Within LAK on r²SCAN geometries, an H atom (neighbours In at 1.85 Å (which has 4 O); nearest O at 2.55 and 2.62 Å) with the most spin in its sphere at interstitial H (charge 0; as H on metal; nearest metals In at 1.8 Å, Ga at 3.0 Å, Ga at 3.6 Å, Zn at 3.6 Å and Zn at 4.3 Å) in a-InGaZnO4 (low density, 4.75 g/cc) (remark: a learned potential made the glass; the structure isn't a minimum in HSE06; this form is never the stable one in HSE06) is found to have a N_s↑ − N_s↓ in the atom's PAW sphere of 0.226 electrons.